First-principles data

| crystal | symmetry | functional | heat of formation [eV atom⁻¹] |
|---|---|---|---|
| Ti2GeC MAX phase | P63/mmc | OFR2 | -0.91 |